Calculated properties

HSE06 hybrid DFT predicts that YScO4 (space group Cm) has a cell volume per atom of 12 A^3/atom.
r2SCAN+SOC predicts that SrCaRhAgN (space group Pmmm) has a cell volume per atom of 21 A^3/atom.
EAM (force field) gives Ta3Mo (space group Pmma) a cell volume per atom of 17 A^3/atom.
r2SCAN meta-GGA predicts that Zr2GaB (space group R-3m) has a cell volume per atom of 18 A^3/atom.
r2SCAN meta-GGA gives ordered CuIn₀.₅Al₀.₅S₁.₅Se₀.₅ (space group No. 1) a cell volume per atom of 20 A^3/atom.
PET-OMAD-S (machine-learned potential) gives Pd2ZnIn2 (space group P4/mbm) (remark: doubtful: it relaxed to a cell whose proportions differ from the given one's by over 8%) a cell volume per atom of 18 A^3/atom.
PET-OMAD-S (machine-learned potential) gives Li3Ba2NbN4 (space group C2/c) a cell volume per atom of 15 A^3/atom.
PET-OMat-S (machine-learned potential) gives CoCuInSb (space group No. 31) a cell volume per atom of 17 A^3/atom.
PET-OMat-S (machine-learned potential) predicts that AgW₇ (space group No. 65) has a cell volume per atom of 16 A^3/atom.
DFT (PBEsol) predicts that TlNO2 (space group P3121) has a cell volume per atom of 16 A^3/atom.
r2SCAN meta-GGA predicts that Ir₂NiPtRh₃ (space group No. 2) has a cell volume per atom of 14 A^3/atom.
DFT-LDA predicts that Ca2SCl2 (space group R-3m) has a cell volume per atom of 24 A^3/atom.